Computed values

According to r2SCAN+rVV10, Tl2Se2S (Cmc2_1) has a density of 7.03 g/cm³, an energy above competing phases of 54 meV/atom and a cohesive energy of 2.88 eV/atom.